Calculated properties

tetragonal MnRuO4 (I41md)
functional: r2SCAN+U
min(E_non-FM) − EFM: -69 meV per magnetic atom

monoclinic NaMgAlIrO6 (C2)
functional: r2SCAN+rVV10
min(E_non-FM) − EFM: -73 meV per magnetic atom

orthorhombic VPdAu (Imm2)
functional: r²SCAN
min(E_non-FM) − EFM: -168 meV per magnetic atom

tetragonal LaScSb (I4/mmm)
functional: r2SCAN+rVV10
min(E_non-FM) − EFM: 5.6 meV per magnetic atom

monoclinic Fe12V5O26(PO4) (C2)
functional: r2SCAN+U
min(E_non-FM) − EFM: -71 meV per magnetic atom

Ti7Mn2Cu3O2 (Imma)
functional: r²SCAN
min(E_non-FM) − EFM: -118 meV per magnetic atom

orthorhombic ZnNi2ZrO5 (Pmma)
functional: r2SCAN+U
min(E_non-FM) − EFM: -108 meV per magnetic atom

tetragonal BeV4O9 (P4/n)
functional: r2SCAN+U
min(E_non-FM) − EFM: -34 meV per magnetic atom

MnFe4N5 (Imm2)
functional: r²SCAN
min(E_non-FM) − EFM: -228 meV per magnetic atom

tetragonal Mn6CN2 (I41/amd)
functional: r2SCAN+rVV10
min(E_non-FM) − EFM: -129 meV per magnetic atom

Sm2NiGeRu2O12 (P312)
functional: r2SCAN+rVV10
remark: 4f moments left out
min(E_non-FM) − EFM: -16 meV per magnetic atom

rhombohedral Ni3InIO8 (R-3m)
functional: r2SCAN+U
min(E_non-FM) − EFM: -4 meV per magnetic atom

monoclinic SrBiCoSbO6 (Pc)
functional: r2SCAN+U
min(E_non-FM) − EFM: -7 meV per magnetic atom

monoclinic KBa2RuNb2O9 (P2/m)
functional: r²SCAN
min(E_non-FM) − EFM: -6 meV per magnetic atom

orthorhombic Ho2CrO5 (Pnma)
functional: r2SCAN+U
remark: 4f moments left out
min(E_non-FM) − EFM: -1 meV per magnetic atom

hexagonal Cr2CN (P63/mmc)
functional: r²SCAN
min(E_non-FM) − EFM: -149 meV per magnetic atom